First-principles data

Sc5AlN6 (C2/m), (001)-plane biaxial strain: +1.6% | DFT-LDA (remark: doubtful: the gap is so narrow that the bands may be crossed or inverted) | computed energy band gap: 0.0 eV
La2TiFeO6 (Fm-3m) | r²SCAN | ρ: 6.535 g/cm³ | average distance from each atom to its closest neighbor: 2.111 angstrom | a: 7.859 angstrom | avg. NN distance at the Fe site (6 neighbors): 1.992 angstrom
Ca2CdCrO5 (Cc) | r²SCAN | largest atomic spin magnetic moment: 1.990 μ_B
ScBN2 (P-62m) | DFT-LDA | electronic density of states near the Fermi level (within about 0.4 eV): 0.231 states/eV per atom
cubic BAs (F-43m), +1% biaxial strain in the (001) plane | GGA-PBE | ρ: 5.020 g/cm³ | average distance from each atom to its closest neighbor: 2.096 angstrom | distance from boron to the closest atom in its first coordination shell: 2.096 angstrom | maximum first-shell B–neighbour separation r_max: 2.096 angstrom | out-of-plane strain normal to (001): -0.486 %; vs lab value: unstrained BAs (F-43m): density = 5.22 g/cm³
Co2MnMoO8 (C2/m) | PBE+U | computed Eg sampled on the k-grid (possibly larger than the full-zone gap, set to 0 when less than 0.1 eV): 0.15 eV
Mo3WSi8 (Immm) | revTPSS | electronic density of states near the Fermi level (within about 0.4 eV): 0.110 states/eV per atom
HfZr3O8 (Amm2), (001)-plane biaxial strain: -0.5% | GGA-PBE | a: 3.597 angstrom | b lattice parameter: 7.190 angstrom | lattice parameter c: 10.56 angstrom | ρ: 7.056 g/cm³ | average distance from each atom to its closest neighbor: 2.069 angstrom | distance from hafnium to the closest atom in its first coordination shell: 2.059 angstrom
MgZn2O3 (P-3m1), (0001) plane strained biaxially by +4.5%, remaining dimensions unchanged | GGA-PBEsol | lowest ω_opt(Γ) (< 0 if imaginary): 92.61 cm-1 | mean high-frequency relative permittivity: 4.822
HfMo2IrO8 (C2/m) | PET-OMat-S (machine-learned potential) | lowest ω_opt(Γ) (< 0 if imaginary): 71.32 cm-1
VMn3O6 (Cmmm) | PBE+U | largest atomic spin magnetic moment: 4.110 μ_B
Fe2Co3Pt3 (P-4m2), +1.2% uniaxial strain along [001] | GGA-PBEsol | magnetic moment: 1.5 μB/atom
FeInO2Cl2, freestanding sheet | HSEsol | magnetic moment: 0.8 μB/atom
InScZnO4 (R3m), 12 GPa | rev-vdW-DF2 | directional harmonic mean hole mass ⟨1/mh*⟩⁻¹: 1.781 m0
HfS2, freestanding sheet | PET-OMAD-S (machine-learned potential) | in-plane ⟨Y2D⟩: 70.46 N/m
LiCuFBr (R3m) | GGA-PBE | elastic stiffness constant C11: 22.92 GPa | elastic stiffness constant C12: 37.28 GPa | elastic stiffness constant C13: 20.70 GPa | elastic stiffness constant C33: 47.93 GPa | elastic stiffness constant C44: 5.35 GPa
InGaSe2 (R3m), +2% biaxial strain in the (0001) plane | PET-OMat-S+D3(BJ) (machine-learned potential) | strain-induced change in total energy: 5.765 meV/atom | mean in-plane stress (negative in compression): 1.670 GPa
Zn2As2O7 (C2/m), (010)-plane biaxial strain: +2.4% | mBJ | computed energy band gap: 3.7 eV
tetragonal BaTiO3, (001)-plane biaxial strain: -1% | GW (G0W0 from LDA) | computed energy band gap: 3.5 eV; vs lab value: BaTiO3 (P4mm): band gap = 3.2 eV (undoped)
Pb2AlTaO6 (P4/mmm) | DFT-LDA (remark: doubtful) | CBM effective mass: 0.40 m0
ZrTa2VN4 (Cmmm), at 3 GPa | GGA-PBE | magnetic moment: 0.0 μB/atom
ScInO3 (R-3c) | GGA-PBEsol (remark: doubtful: it includes the strain energy of another functional's geometry) | heat of formation: -2.5 eV/atom
CuFeSeTe (Pmm2) | GGA-PBEsol | magnetic moment: 0.8 μB/atom
Ba2SI2 (Ibam), -1.5% uniaxial strain along [010] | HSE06@PBE | computed energy band gap: 3.8 eV